Calculated properties

When a neutral S-on-Se antisite in Mo2SSeTe2 (space group P3m1) (24-atom simulation cell, with respect to the elemental phases) is calculated with LDA (remark: doubtful: it includes the strain energy of another functional's geometry), the formation energy is -0.54 eV.

When a neutral vacant Se site (next to 3 W) in WSnS2Se2 (space group P3m1) (24-atom simulation cell, with respect to the elemental phases) is calculated with r2SCAN+rVV10 (remark: doubtful: it includes the strain energy of another functional's geometry), the formation energy is 4.16 eV.

We ran GGA-PBE on a neutral native Y interstitial in YLuTa2O8 (space group C2) (24-atom simulation cell, with respect to the elemental phases) (remark: doubtful) and found that its formation energy is 3.44 eV.

When a neutral P vacancy (site 6 of 6) in beta-RuP4 (space group P-1) (30-atom cell, P-rich) is calculated with MACE-MPA-0 (machine-learned potential), the formation energy is 2.18 eV.

When a neutral vacant Si site (site 2 of 2) in SnSi3Ge4 (space group Pmm2) (32-atom simulation cell, with respect to the elemental phases) is calculated with r2SCAN+rVV10 (remark: doubtful: it includes the strain energy of another functional's geometry), the formation energy is 2.79 eV.

When a neutral Zr interstitial in Hf2ZrSe6 (space group R-3) (36-atom cell, from the pure elements) is calculated with r2SCAN+D3(BJ)-ATM (remark: doubtful: it includes the strain energy of another functional's geometry), the formation energy is -1.18 eV.

When a neutral Se-on-Sn antisite in silver tin diselenide (space group R-3m) (28-atom simulation cell, with respect to the elemental phases) is calculated with GGA-PBEsol (remark: doubtful: it includes the strain energy of another functional's geometry), the formation energy is 1.71 eV.

When a neutral Te vacancy (6-fold site) in Bi2Te3 (space group R-3m) (under -2.25% of biaxial strain in the (0001) plane, 35-atom cell, Bi-rich) is calculated with PBEsol+D3(BJ) (remark: doubtful: it includes the strain energy of another functional's geometry), the formation energy is 1.86 eV.

When a neutral Hf-on-Ta antisite (site 2 of 2) in HfTa2NbC4 (space group P2/m) (32-atom simulation cell, with respect to the elemental phases) is calculated with PET-OMAD-S (machine-learned potential), the formation energy is -0.69 eV.

When a neutral Li-on-Mg antisite in LiMgAs (space group F-43m) (48-atom cell, from the pure elements) is calculated with GGA-PBE, the formation energy is 0.73 eV.

When a neutral S vacancy in wurtzite ZnS (space group P63mc) (36-atom cell, Zn-rich) is calculated with PET-OMat-S (machine-learned potential), the formation energy is 2.00 eV.

When a neutral Mg-on-Cu antisite in Mg3Cu3As4 (space group P-43m) (40-atom simulation cell, with respect to the elemental phases) is calculated with GGA-PBE, the formation energy is -0.81 eV.

We ran vdW-DF-cx on a neutral vacant O site in KCaCO3F (space group P-6m2) (28-atom simulation cell, with respect to the elemental phases) and found that its formation energy is 4.72 eV.

When a neutral N vacancy (next to 4 Mo and 2 Ti) in TiMoN2 (space group C2/m) (32-atom cell, from the pure elements) is calculated with PET-OMat-S (machine-learned potential), the formation energy is 2.41 eV.

When a neutral native Ga interstitial in GaAl4As4Sb (space group R3m) (40-atom simulation cell, with respect to the elemental phases) is calculated with PET-MAD-S 1.6 (machine-learned potential), the formation energy is 1.85 eV.

When a neutral vacant Pt site (4-fold site) in NaPt2Se3 (space group P63mc) (24-atom simulation cell, with respect to the elemental phases) is calculated with GGA-PBE (remark: doubtful: it includes the strain energy of another functional's geometry), the formation energy is 1.57 eV.

When a neutral vacant B site in yttrium hexaboride (space group Pm-3m) (28-atom host supercell, Y-rich regime) is calculated with GGA-PBEsol, the formation energy is 2.32 eV.

We ran PBE+D3(BJ) on a neutral vacant Mo site in WMoS2Te2 (space group P3m1) (24-atom simulation cell, with respect to the elemental phases) and found that its formation energy is 3.99 eV.

We ran SevenNet-l3i5 (machine-learned potential) on the neutral H interstitial in BaCuP (space group P63/mmc) (24-atom simulation cell, with respect to the elemental phases) and found that its formation energy is 0.03 eV.

When a neutral N vacancy (site 4 of 4) in alpha-Si3N4 (space group P31c) (28-atom cell, N-rich) is calculated with LDA (remark: doubtful), the formation energy is 6.46 eV.

When the neutral H interstitial in InGa3Se3S (space group P3m1) (32-atom simulation cell, with respect to the elemental phases) is calculated with PBE+D3(BJ), the formation energy is 1.46 eV.

We ran MACE-MPA-0 (machine-learned potential) on the neutral N interstitial in indium (space group I4/mmm) (27-atom simulation cell, with respect to the elemental phases) (remark: doubtful) and found that its formation energy is 1.26 eV.

When a neutral vacant H site in a sheet of Si3H (32-atom host supercell, H-rich regime) is calculated with GGA-PBEsol (remark: doubtful), the formation energy is 1.22 eV.

We ran GGA-PBEsol on a neutral vacant S site (4-fold site) in covellite copper(II) sulfide (space group P63/mmc) (36-atom host supercell, Cu-rich regime) and found that its formation energy is 1.53 eV.